{"compound": "AlMe2Cl adsorbed on hydroxylated α-Al2O3(0001), with 5.1 terminal OH and 5.1 bridging OH per nm²", "system": "coverage 0.73 per nm², intact", "method": "r2SCAN+rVV10", "remark": "not checked against measurements", "adsorption energy with respect to 1/2 (AlMe2Cl)2(g) [eV]": -1.17}
{"compound": "Rh(CH2CHCH2)(CH2CHCH)* dissociation into Rh(CH2CHCH2)* and CH2CHCH* on the Al/Rh-terminated RhAl(110) surface", "method": "optB88-vdW//rev-vdW-DF2", "remark": "the same calculation in rev-vdW-DF2 missed its lab check; no saddle, as the path falls straight to the products", "top of the proposed energy profile, referenced to the adsorbed reactant [eV]": 1.11}